Simulation summary

hybrid DFT (HSE06) predicts that substitutional F on the O site adjacent to substitutional As on the Si site in alpha-quartz SiO₂ (charge -1, spin 1/2, about C1 symmetry, nucleus: F with 1 Si at 1.58 Å, part of the defect, 2.83 Å from the atom with the most spin) (remark: this charge is never the stable one) has a ∫(ρ↑ − ρ↓) dV over the atom's Voronoi cell of 0.032 electrons, a s-orbital spin population in the atom's PAW sphere of 0.002 electrons and a net p-electron spin within the atom's projector augmented-wave sphere of 0.005 electrons.

r2SCAN+rVV10 predicts that the reaction B-N + NH3 → B-NH2 + H-N of one molecule with one B-N bond in amorphous SiBCN (hydrogen content 8 at.%, cell composition Si₂₈B₂₄N₅₄C₈H₁₀) (at one 1.46 Å bond picked for a low transition state, with the attacked B bonded to 1 N and 2 C, and the leaving N to 1 B and 2 Si at angles of 98° and 130° to the bond, at the transition state) (remark: the glass is a bond-switching model; the attacked bond doesn't fully break) has a QTAIM charge of the attacked B center of 1.92 e, a leaving N Bader charge of -2.16 e, a partial charge (Bader) on the molecule's N of -1.56 e and a q_Bader(transferred H) of 0.50 e.

r2SCAN + Boltzmann transport with a constant mean free path gives Sn₂Au₂Sr (space group P4/nmm) (r2SCAN-relaxed structure) (remark: this method missed its lab check) an ordinary Hall effect (OHE) coefficient in a weak a-axis magnetic field at 295 K (negative for electrons) of 5.05 ×10⁻¹⁰ m³/C, a low-field ordinary Hall coefficient RH at 295 K for B ∥ c of -1.68 ×10⁻¹⁰ m³/C and an ordinary ⟨RH⟩ (295 K, B → 0, orientation average) of 2.81 ×10⁻¹⁰ m³/C.

scalar-relativistic CCSD(T) gives the Zr + Cs system (two neutral atoms in free space) (lowest state found, E(AB) − E(A) − E(B)) (remark: not checked against measurements; less sure, as one determinant describes the pair poorly) an interaction energy ΔE_int at 2.2 Å of 3.134 eV, an interaction energy ΔE_int at 2.4 Å of 1.290 eV and an interaction energy ΔE_int at 2.6 Å of 0.437 eV.

r2SCAN+rVV10//rev-vdW-DF2 gives the reaction Ru(C2H5)Cp(CO)2* → RuCp(CO)2* + C2H5* on Ru(0001) precovered with 5.0 O per nm² (simulation cell of 1.59 nm² in the surface plane) (remark: the same calculation in rev-vdW-DF2 missed its lab check on clean surfaces' barriers) an intrinsic activation energy of the surface step, from the adsorbed reactant of 0.67 eV, a TS energy vs. gas-phase reactant of -1.93 eV and a transition-state destabilisation relative to the clean surface, both energies referenced to the gas (positive = less stable) of 0.98 eV.

DFT (r2SCAN) predicts that the Mn interstitial in zinc-blende Ge₀.₅Si₀.₅ (space group F4̄3m) has a Mn–Si nearest-neighbour bond length for charge +2 of 2.47 Å and a Mn–Si nearest-neighbour bond length for charge +1 of 2.41 Å.

binary-encounter-Bethe (BEB) theory on Hartree-Fock orbitals with an ωB97M-V threshold gives gaseous MgH(NHMe) (name: hydrido(methylamido)magnesium) (remark: not checked against measurements) a total electron ionization (EI) cross-section maximum of 9.01 Å² and an energy of the electron-impact ionisation cross-section maximum of 64 eV.

scalar-relativistic r2SCAN gives the Si + Hf system (two neutral atoms in free space) (lowest-lying state found, central collision (b = 0), energy in the centre-of-mass frame) (remark: not checked against measurements) a distance of closest approach at 300 eV of 0.790 Å, a distance of closest approach at 1000 eV of 0.558 Å and a distance of closest approach at 3000 eV of 0.3893 Å.

rev-vdW-DF2 predicts that Zr(MeCp)2Me(OMe) adsorbed on bare Cu(111) (undissociated, 0.67 molecules/nm²) (remark: the same calculation in r2SCAN+rVV10 missed its lab check) has an E_slab+ads − E_slab − E_ads,free of -0.93 eV.

r2SCAN+rVV10 gives w-AlN:La with La at 8.33% of cation sites ((0001) film, equibiaxial strain +3%, one SQS realization (Al₄₄La₄N₄₈), single polarization domain) (remark: not checked against measurements) a C11 of 293 GPa, a C12 of 99 GPa, a C13 of 103 GPa, a C33 of 267 GPa and a C44 of 108 GPa.

transition-state theory on r2SCAN-D4//PBE0-D3(BJ) gives the gas-phase reaction BH2(vinyl) → BH + C2H4 (remark: not checked against measurements; the saddle lies below the separated products; the program warned about an electronic state) a log10 k∞ (s⁻¹) at 200 °C of -27.2, a log10 k∞ (s⁻¹) at 300 °C of -19.6 and a log10 k∞ (s⁻¹) at 400 °C of -14.2.

HSE06 on r2SCAN geometries gives an In atom (neighbours O at 2.09, 2.12, 2.21 and 2.23 Å; H at 1.74 Å; nearest metal Zn at 3.28 Å; 1.74 Å from the defect) at interstitial H (charge -1; as H on metal; nearest metals In at 1.7 Å, Zn at 2.3 Å, Ga at 3.0 Å, In at 3.4 Å and In at 3.4 Å) in In-Ga-Zn oxide (amorphous, 2:1:1 metal atomic ratio) (remark: such values missed their lab check, which had only other elements; a learned potential made the glass; usually not the lowest form at this charge) a C_Q(¹¹⁵In) of -357 MHz and a quadrupolar asymmetry of 0.63.

LAK on r2SCAN geometries predicts that an O atom (bonded to 1 In and 2 Ga; 3.48 Å from the defect) at an O vacancy holding two H (charge 0; as two H on metals; the missing O was bonded to 3 Ga; nearest metals Ga at 2.0 Å, Ga at 2.0 Å, Ga at 2.5 Å, Ga at 3.2 Å and Ga at 3.6 Å) in amorphous In-Ga oxide (In:Ga = 1:5) (remark: such values missed their lab check; a learned potential made the glass) has a ¹⁷O quadrupole coupling constant (C_Q) of 5.77 MHz.

optB88-vdW//rev-vdW-DF2 gives RhCl(CO)₂_ads + SiCl₃_ads → Rh(CO)₂_ads + SiCl₄_ads over MnP-type RhSi(011) with Si termination (cell axes b < a < c) (remark: the same calculation in rev-vdW-DF2 missed its lab check; the path may rise further; only an estimate, as no saddle converged; the top lies below the separated reactants or products) a reaction barrier referenced to the separately adsorbed reactants of 0.50 eV.

DFT (r2SCAN) predicts that substitutional Mg on the Sc site in ScAl₃ (space group Pm3̄m) has a QTAIM atomic charge q(Mg) of 1.59 e, a magnetic moment on the Mg atom of 0.0 μ_B, a relaxation volume of 1.2 Å3 and a minimum Mg-Al distance of 2.88 Å.

scalar-relativistic PBE0 gives the Ca + Lu system (two neutral atoms in free space) (lowest state found, E(AB) − E(A) − E(B)) (remark: not checked against measurements) an interaction energy ΔE_int at 0.7 Å of 589.3 eV, an interaction energy ΔE_int at 0.8 Å of 354.8 eV, an interaction energy ΔE_int at 0.9 Å of 219.0 eV, an interaction energy ΔE_int at 1 Å of 139.8 eV, an interaction energy ΔE_int at 1.1 Å of 91.49 eV and an interaction energy ΔE_int at 1.2 Å of 61.36 eV.